Hf<sub>0.5</sub>Zr<sub>0.5</sub>O<sub>2</sub>:Cd (Pca2₁, 3.12% cation-site substitution, 1.56% of O sites vacant for charge balance), unstressed, one Zr<sub>16</sub>Hf<sub>15</sub>CdO<sub>63</sub> SQS, +P to −P along the lowest unconstrained path located, 32 f.u. switched | HSE06 on r2SCAN+rVV10 geometries | calculated band gap (at the transition state) 5.20 eV
Al<sub>0.67</sub>Sc<sub>0.33</sub>N:Ga (8.33 cat%), layered hexagonal structure with the layers fixed flat, wz (0001) in-plane lattice, ε<sub>∥</sub> = +2%, 1 SQS, Al<sub>28</sub>Sc<sub>16</sub>Ga<sub>4</sub>N<sub>48</sub> | DFT-LDA (remark: the same calculation in HSE06 missed its lab check) | calculated band gap (counting any defect levels) 1.41 eV
polar orthorhombic (Pca21) ZrO2 with Ni on 9.38% of the cation sites and compensating vacancies on 4.69% of the O sites, stress-free, one quasi-random Zr29Ni3O61 cell | r²SCAN (remark: not checked against measurements) | calculated band gap (counting any defect levels) 2.32 eV
wurtzite Al0.83Sc0.17N with Lu on 2.08% of the cation sites, stress-free, one quasi-random Al39Sc8LuN48 cell | HSE (remark: this method missed its lab check) | calculated band gap (counting any defect levels) 5.12 eV
P21/c ZrO<sub>2</sub> with 3.12% of the cations replaced by Ca, charge-balanced by O vacancies at 1.56% site concentration, ε<sub>xx</sub> = ε<sub>yy</sub> = +2% referred to the polar phase's (111) plane, this phase's own lowest-energy orientation, one SQS realization, Zr<sub>31</sub>CaO<sub>63</sub> | HSE06 on r2SCAN+rVV10 geometries (remark: not checked against measurements) | calculated band gap (counting any defect levels) 5.12 eV
m-phase HfO<sub>2</sub> (P21/c) containing lanthanum at 12.5% and niobium at 12.5% of all cations, σ = 0, single SQS configuration, Hf<sub>24</sub>La<sub>4</sub>Nb<sub>4</sub>O<sub>64</sub> | r²SCAN (remark: not checked against measurements) | calculated band gap (counting any defect levels) 3.23 eV
tetragonal (P42/nmc) ZrO<sub>2</sub> co-doped with 12.5 at.% Y and 12.5 at.% Nb (cation basis), σ = 0, single SQS configuration, Zr<sub>24</sub>Y<sub>4</sub>Nb<sub>4</sub>O<sub>64</sub> | HSE06 on r2SCAN+rVV10 geometries (remark: not checked against measurements) | calculated band gap (counting any defect levels) 4.85 eV
polar orthorhombic (Pca21) Hf0.5Zr0.5O2 with Mn on 6.25% of the cation sites and compensating vacancies on 3.12% of the O sites, stress-free, one quasi-random Hf15Zr15Mn2O62 cell | HSE06 on r2SCAN+rVV10 geometries (remark: not checked against measurements) | calculated band gap (counting any defect levels) 3.58 eV